Calculated properties

rhombohedral MgHf(BO3)2 (No. 148), temperature: 300 | Boltzmann equation in r²SCAN | mean lattice thermal conductivity in r2SCAN at 300 K: 9.5 W/(m K) | lattice thermal conductivity in its worst direction at 300 K by the Boltzmann equation in r2SCAN: 7.96 W/(m K) | ratio of the best direction's lattice thermal conductivity to the worst's at 300 K by the Boltzmann equation in r2SCAN: 1.30 | mean width of the phonons, as a share of their frequency, at 300 K by the Boltzmann equation in r2SCAN: 1.18 % | share of the lattice thermal conductivity that is tunnelling between modes at 300 K by the Boltzmann equation in r2SCAN: 2.77 %
ZrTiRu2Rh2Al2 (R3m), temperature: 300 | Boltzmann equation in r²SCAN (remark: without scattering by electrons) | mean lattice thermal conductivity in r2SCAN at 300 K: 20.5 W/(m K) | lattice thermal conductivity in its worst direction at 300 K by the Boltzmann equation in r2SCAN: 20.38 W/(m K) | ratio of the best direction's lattice thermal conductivity to the worst's at 300 K by the Boltzmann equation in r2SCAN: 1.01
delafossite copper(I) gallium oxide, temperature: 300 | Boltzmann equation in r²SCAN | mean lattice thermal conductivity in r2SCAN at 300 K: 30.5 W/(m K) | lattice thermal conductivity in its worst direction at 300 K by the Boltzmann equation in r2SCAN: 23.82 W/(m K) | mean width of the phonons, as a share of their frequency, at 300 K by the Boltzmann equation in r2SCAN: 1.60 % | share of the lattice thermal conductivity that is tunnelling between modes at 300 K by the Boltzmann equation in r2SCAN: 0.00 %
monoclinic Ca2Te7O16 (No. 5), temperature: 300 | Boltzmann equation in r²SCAN | mean lattice thermal conductivity in r2SCAN at 300 K: 0.70 W/(m K) | lattice thermal conductivity in its worst direction at 300 K by the Boltzmann equation in r2SCAN: 0.57 W/(m K) | ratio of the best direction's lattice thermal conductivity to the worst's at 300 K by the Boltzmann equation in r2SCAN: 1.50 | mean width of the phonons, as a share of their frequency, at 300 K by the Boltzmann equation in r2SCAN: 6.51 % | share of the lattice thermal conductivity that is tunnelling between modes at 300 K by the Boltzmann equation in r2SCAN: 56.45 %
ZnGaGeN3 (C2221), temperature: 300 | Boltzmann equation in r²SCAN | mean lattice thermal conductivity in r2SCAN at 300 K: 72.9 W/(m K) | lattice thermal conductivity in its worst direction at 300 K by the Boltzmann equation in r2SCAN: 69.07 W/(m K) | ratio of the best direction's lattice thermal conductivity to the worst's at 300 K by the Boltzmann equation in r2SCAN: 1.13 | mean width of the phonons, as a share of their frequency, at 300 K by the Boltzmann equation in r2SCAN: 0.44 % | share of the lattice thermal conductivity that is tunnelling between modes at 300 K by the Boltzmann equation in r2SCAN: 0.46 %
vaterite-type gadolinium orthoborate (No. 15), temperature: 300 | Boltzmann equation in r²SCAN (remark: without scattering by spins) | mean lattice thermal conductivity in r2SCAN at 300 K: 7.1 W/(m K) | lattice thermal conductivity in its worst direction at 300 K by the Boltzmann equation in r2SCAN: 6.48 W/(m K) | ratio of the best direction's lattice thermal conductivity to the worst's at 300 K by the Boltzmann equation in r2SCAN: 1.27
orthorhombic Cs3VSe4 (No. 62), temperature: 300 | Boltzmann equation in r²SCAN | mean lattice thermal conductivity in r2SCAN at 300 K: 0.21 W/(m K) | lattice thermal conductivity in its worst direction at 300 K by the Boltzmann equation in r2SCAN: 0.19 W/(m K) | ratio of the best direction's lattice thermal conductivity to the worst's at 300 K by the Boltzmann equation in r2SCAN: 1.34 | mean width of the phonons, as a share of their frequency, at 300 K by the Boltzmann equation in r2SCAN: 7.80 % | share of the lattice thermal conductivity that is tunnelling between modes at 300 K by the Boltzmann equation in r2SCAN: 61.00 %
rock-salt BaS (Fm-3m), temperature: 300 | Boltzmann equation in r²SCAN | mean lattice thermal conductivity in r2SCAN at 300 K: 7.6 W/(m K) | lattice thermal conductivity in its worst direction at 300 K by the Boltzmann equation in r2SCAN: 7.58 W/(m K) | ratio of the best direction's lattice thermal conductivity to the worst's at 300 K by the Boltzmann equation in r2SCAN: 1.00 | mean width of the phonons, as a share of their frequency, at 300 K by the Boltzmann equation in r2SCAN: 2.90 % | share of the lattice thermal conductivity that is tunnelling between modes at 300 K by the Boltzmann equation in r2SCAN: 1.00 %